Simulation summary

crystal; space group; case; method; remark; result
single Sc_Si defect 0.4 Å beneath the Si-terminated NbSi₂(101̄2) surface; -; -; r2SCAN+rVV10 on rescaled rev-vdW-DF2 geometries; the same calculation in rev-vdW-DF2 missed its lab check on pure metals; "substitution energy E_sub (Sc on the Si site, elemental solid reference states) 0.12 eV; energy change on moving the impurity to this site from an equivalent site 4.1 Å below the surface -1.19 eV"
wurtzite AlN; P63mc; P on Al's site, net spin 0 μB at charge 0 and 1 μB at charge -1; DD-r2SCAN; "one charge is never the lowest (negative U); such values missed their lab check"; emission bandwidth at 0 K for hole capture by a center of charge -1 0.58 eV
A-La₂O₃; -; complex formed by Ge on the La site and Ge on the La site, charge +1, spin 1/2, about C1 symmetry, nucleus: O with 1 Ge at 1.80 Å and 3 La at 2.52 to 2.72 Å, 1.8 Å from the atom with the most spin, mean of 2 alike; DD-PBE0 on HSE06 geometries; this charge is never the stable one; "a_iso(¹⁷O) -40.3 MHz; anisotropic ¹⁷O hyperfine coupling constant b (A∥ = a + 2b) -16.7 MHz; ¹⁷O quadrupolar coupling constant C_Q -5.17 MHz; Voronoi spin population of the atom 0.097 electrons"
amorphous Ga-Zn mixed oxide with a molar Ga-to-Zn ratio of 5:1; -; "O atom (neighbours Ga at 1.83 Å (which has 5 O), Ga at 1.86 Å (4 O), Ga at 1.92 Å (4 O); 2.37 Å from the defect) at an O vacancy holding one H (charge -1; as H on metal; the missing O was bonded to 2 Ga and 1 Zn; nearest metals Ga at 1.4 Å, Ga at 1.8 Å, Zn at 2.8 Å, Ga at 3.2 Å and Ga at 3.3 Å)"; r²SCAN; "not checked against measurements; a learned potential made the glass; metals trap two of the electrons; without the cell's charged background, about 0.2 eV higher per unit of positive charge; with the core hole its sign may differ"; "ΔE_B(O 1s, initial state) with respect to the pristine-film O average -0.29 eV; O 1s binding energy shift without final-state effects, relative to the same atom in the absence of the defect -1.23 eV"